Calculated properties

Crystal, Case, Theory, Remark, Shortest C–O bond length [angstrom], Longest C–O bond length [angstrom], r(C-C) [angstrom], z coordinate relative to the highest non-hydrogen atom of the slab without adsorbate [angstrom]
fluorinated m-HfO2(001) with 7.6 bridging F/nm², "C atom (bonded to 2 O and C) of intact adsorbed acetic acid, adsorbed at a surface density of 0.95 × 10¹⁴ per cm²", r2SCAN+rVV10, "one of several forms of this termination; the surface is metastable, as it has a lower form", 1.25, 1.29, 1.49, 1.9